Calculated properties

[r2SCAN+U] Na2Ni5O10 in P-1: total magnetic moment per atom = 0.00 μ_B/atom
[r2SCAN+U] tetragonal AsCr₂O₆ in P4₂/mnm, no. 136: total magnetic moment per atom = 0.56 μ_B/atom